crystal  symmetry  system  functional  result
HfSi8Ti2V  C222, orthorhombic  -  r2SCAN  D(E) averaged from about 0.4 eV below to about 0.4 eV above E_F 0.279 states/eV per atom
AuCu3Sn4  Pmma  -2% biaxial strain in the (001) plane  r2SCAN  D(E) averaged from about 0.4 eV below to about 0.4 eV above E_F 0.316 states/eV per atom; strain energy E_s 6.901 meV/atom; direction-averaged in-plane stress σ_ip (positive for tension) -2.373 GPa